{"formula": "Hf9InSn2", "sg": "P4/mmm", "xc": "r2SCAN", "volume-normalized absorption cross section of a small nanosphere in water (400–700 nm) [μm²/μm³]": 16, "volume-normalized absorption cross section of a small nanosphere in water (700–1350 nm) [μm²/μm³]": 4.1}
{"formula": "AlPt₆Zr", "sg": "P4/mmm", "xc": "r2SCAN", "DOS(E_F) (with SOC) [per eV per atom]": 0.49, "spin-orbit-corrected cohesive energy E_coh [eV atom⁻¹]": 5.91}
{"formula": "ZrFe4Ir", "sg": "F-43m", "xc": "r2SCAN", "average volume of zirconium atoms by Bader partitioning [Å³]": 12.7, "average volume of iron atoms by Bader partitioning [Å³]": 12.0, "average volume of iridium atoms by Bader partitioning [Å³]": 21.3}
{"formula": "Cu₄OF₅", "sg": "P2/c", "xc": "r2SCAN+U", "n(Cu 3d) per atom summed over filled states": 9.3, "normalized first moment of the occupied Cu 3d projected density of states about the VBM [eV]": -3.94, "n(O 2p) per atom summed over filled states": 5.2, "normalized first moment of the occupied O 2p projected density of states about the VBM [eV]": -4.60, "n(F 2p) per atom summed over filled states": 5.7, "normalized first moment of the occupied F 2p projected density of states about the VBM [eV]": -5.84}
{"formula": "WCrYO₆", "sg": "P-31c", "xc": "r2SCAN+U", "single-crystal elastic constant C11 [GPa]": 304, "single-crystal elastic constant C12 [GPa]": 137, "single-crystal elastic constant C13 [GPa]": 115, "single-crystal elastic constant C33 [GPa]": 196, "single-crystal elastic constant C44 [GPa]": 81.4, "single-crystal elastic constant C15 [GPa]": 20.8}
{"formula": "Ba4Ca3", "sg": "I4/mmm", "xc": "r2SCAN", "DOS at E_F [per eV per atom]": 0.74}
{"formula": "IrNi₃Sr₂As₄", "sg": "P-4m2", "xc": "r2SCAN", "slope of ln(magnetic moment) vs. ln(volume)": 2.86, "incompressibility K [GPa]": 105}
{"formula": "Yb2GeS4", "sg": "P21/m", "xc": "r2SCAN", "bandgap (r2SCAN, SOC not included) [eV]": 0.10}
{"formula": "In₃Ti₃Hf₂", "sg": "Immm", "xc": "r2SCAN", "bare plasma frequency ω_pl [eV]": 2.18, "rms Fermi velocity ⟨v_F²⟩^(1/2) [×10⁵ m/s]": 2.72, "interconnect figure of merit ρλ [×10⁻¹⁶ Ω m²]": 29.9, "minimum unscreened plasma frequency [eV]": 1.76, "Drude plasma energy (maximum over directions) [eV]": 2.82, "electrical resistivity times electron mean free path (ρ·λ) for transport along the best axis [×10⁻¹⁶ Ω m²]": 19.3}
{"formula": "Al₂CoFe₄", "sg": "R-3m", "xc": "r2SCAN", "V/N [Å³ per atom]": 12.0}
{"formula": "NiPd2Se6", "sg": "C2/m", "xc": "HSE06", "calculated band gap [eV]": 0.00}
{"formula": "Ca₅As₃", "sg": "P6₃/mcm", "xc": "r2SCAN+rVV10", "electric field gradient V_zz at As [×10²¹ V/m²]": 3.96, "electric field gradient asymmetry η at the arsenic nucleus": 0.91, "As quadrupolar coupling constant C_Q (absolute value) [MHz]": 29.8, "maximum arsenic nuclear quadrupole resonance (NQR) frequency [MHz]": 16.8}